Computed values

Within GGA-PBEsol, Ga2PAs [Pmn2_1, orthorhombic] is found to have a bulk modulus K of 77 GPa. Within PET-OMat-S+D3(BJ) (machine-learned potential), Y2Sc2InN5 [R3m] is found to have a bulk modulus K of 179 GPa. B1 cadmium(II) selenide was studied in GGA-PBEsol, where its bulk modulus K equals 72 GPa. In experiments on it, the bulk modulus is 74 GPa (6-coordinate, high-pressure phase). Within LDA, dicobalt phosphide [Fm-3m, cubic] is found to have a bulk modulus K of 266 GPa. BiInAsSb [R3m] was studied in MACE-MPA-0 (machine-learned potential), where its bulk modulus K equals 43 GPa. GaScO3 [P3m1, trigonal] was studied in MACE-MPA-0+D3(BJ) (machine-learned potential), where its bulk modulus K equals 87 GPa. Li [Im-3m] (started as I-43d) was studied in PW91, where its bulk modulus K equals 14 GPa. As measured, it has a bulk modulus of 12 GPa (bcc). Within PET-OMat-S (machine-learned potential), Ge2V2Te5 [P-3m1, trigonal] is found to have a bulk modulus K of 26 GPa. Cd4SSe2Te [P3m1, trigonal] was studied in GGA-PBE, where its bulk modulus K equals 43 GPa. Within r2SCAN+D3(BJ), CdI2-type magnesium dibromide [P-3m1, trigonal] is found to have a bulk modulus K of 21 GPa. Within SevenNet-l3i5 (machine-learned potential), SrFCl [P4/nmm, tetragonal] is found to have a bulk modulus K of 48 GPa. Experimentally, it has a bulk modulus of 61 GPa. Within PET-OMat-S (machine-learned potential), CoRuAl2 [P4/mmm, tetragonal] is found to have a bulk modulus K of 180 GPa.